Calculated properties

| Compound | Space group | System | Theory | Remark | Electron effective mass [mₑ] |
|---|---|---|---|---|---|
| C$_{11}$H$_{12}$FAtN$_4$O$_3$ | P1, #1 | - | TASK | - | 2.56 |
| Y2Se3 | P-3m1 | +1.5% shear strain between [1-100] and [0001] | DFT (LDA) | doubtful | 0.37 |
| potassium thallium indium fluoride (KTlInF$_7$) | Imma, #74 | Imm2-type order, 0% pairs of dissimilar atoms | DFT-r2SCAN | - | 0.53 |
| beryllium phosphide (BeP$_2$) | P2$_1$/c, #14 | - | DFT-PBEsol | doubtful | 0.45 |
| wurtzite BeO | P63mc | -2.4% uniaxial strain along [1-100] | DFT-HSE06 | - | 0.59 |
| SnSO$_3$ | P2$_1$/m, #11 | - | DFT-PBEsol | - | 0.64 |
| beta-CuCNS | P6$_3$mc, #186 | - | DFT-r2SCAN | - | 0.76 |
| BiSbO4 | I41/amd | - | LAK | doubtful | 1.34 |
| chalcopyrite CuBSe$_2$ | - | pressure: 3 GPa | DFT-PBEsol | - | 0.41 |
| Y6WO12 | R-3 | - | DFT-PBEsol | doubtful | 5.25 |
| rubidium titanium tungsten nitride (Rb$_2$TiWN$_4$) | I$\bar{4}$, #82 | (001)-plane biaxial strain: -1% | SCAN+rVV10 | - | 0.56 |
| AgBC$_4$N$_4$ | P$\bar{4}$3m, #215 | +1.6% axial strain along [001] at fixed cross-section | DFT-HSE06 | - | 2.34 |